RhLaSe in F-43m by r2SCAN, of the electrons alone, at long wavelengths → birefringence 0.000, RI 3.745
RhVO4 (rhodium vanadate) in I41md by r2SCAN, of the electrons alone, at long wavelengths → birefringence 0.204, RI 3.971
KBeBO3 in P21 by r2SCAN, of the electrons alone, at long wavelengths → birefringence 0.062, RI 1.584
Ba2TlNaTe4 in I-42m by r2SCAN, of the electrons alone → birefringence 0.026, RI 2.895
K2NiAs2 in Cmcm by r2SCAN, of the electrons alone, at long wavelengths → birefringence 0.742, RI 2.871
ScRbO2 in P63/mmc by HSE06, of the electrons alone, at long wavelengths → birefringence 0.093, RI 1.880
RbBF4 (rubidium tetrafluoroborate) in I-42m by r2SCAN, of the electrons alone, at long wavelengths → birefringence 0.013, RI 1.315; vs measured: RbBF4 (Pnma): refractive index 1.333 (at 589 nm)
TaTlBr5Cl3 in P1 by r2SCAN, of the electrons alone, at long wavelengths → birefringence 0.381, RI 2.102
KAs4O6Br in P6/mmm by r2SCAN, of the electrons alone → birefringence 0.332, RI 1.937
Sn2GeBr6 in R-3m by r2SCAN, of the electrons alone → birefringence 0.386, RI 2.287
Bi2PbSi2O8 in R-3m by r2SCAN, of the electrons alone, at long wavelengths → birefringence 0.036, RI 2.350
CuLi2BN2 in P42/mnm by HSE06, of the electrons alone, at long wavelengths → birefringence 0.118, RI 2.200
BiThO6I in Pc by r2SCAN, of the electrons alone, at long wavelengths → birefringence 0.119, RI 2.284
CdCl (cadmium monochloride) in Immm by r2SCAN, of the electrons alone → birefringence 0.210, RI 2.070
TlIBrF in P21/m by r2SCAN, of the electrons alone → birefringence 0.562, RI 2.110
Pd3Tl2Se4 in Fmmm by r2SCAN, of the electrons alone, at long wavelengths → birefringence 0.523, RI 3.840
cubic perovskite CsCaCl3 in Pm-3m by r2SCAN, of the electrons alone → birefringence 0.000, RI 1.632; vs measured: refractive index 1.603 (at 589 nm)
ThZnN2 in Cmc21 by r2SCAN, of the electrons alone → birefringence 0.019, RI 2.681
BiKRb2F6 in C2/m by HSE06, of the electrons alone, at long wavelengths → birefringence 0.008, RI 1.443
BiAuK2 in Cmcm by r2SCAN, of the electrons alone, at long wavelengths → birefringence 0.837, RI 2.846
NaBiSn2Te4 in R-3m by r2SCAN, of the electrons alone, at long wavelengths → birefringence 1.608, RI 4.690
PbTeO3 (lead tellurite) in P21/c by r2SCAN, of the electrons alone, at long wavelengths → birefringence 0.161, RI 2.213; vs measured: PbTeO3 (plumbotellurite, α, orthorhombic): refractive index 2.23 (at 589 nm)
ZnNaRbTe2 in C2/m by r2SCAN, of the electrons alone → birefringence 0.415, RI 2.069
Mg2PbF6 in P-31m by r2SCAN, of the electrons alone, at long wavelengths → birefringence 0.013, RI 1.530
KBiF6 (potassium hexafluorobismuthate) in Ia-3 by r2SCAN, of the electrons alone, at long wavelengths → birefringence 0.000, RI 1.464
Na2AuSb in Cmcm by r2SCAN, of the electrons alone, at long wavelengths → birefringence 1.898, RI 3.729
AuKTe2 in P4/mbm by r2SCAN, of the electrons alone, at long wavelengths → birefringence 1.470, RI 3.090
LiPO3 (lithium metaphosphate) in Ama2 by r2SCAN, of the electrons alone, at long wavelengths → birefringence 0.040, RI 1.449
CsNaPtP2 in Cmcm by r2SCAN, of the electrons alone, at long wavelengths → birefringence 1.508, RI 3.068
YSeCl in Pmmn by r2SCAN, of the electrons alone → birefringence 0.445, RI 2.117
HgC2N2O2 in R-3m by r2SCAN, of the electrons alone, at long wavelengths → birefringence 0.678, RI 1.756
YB3O6 (yttrium metaborate) in C2/c by r2SCAN, of the electrons alone, at long wavelengths → birefringence 0.081, RI 1.773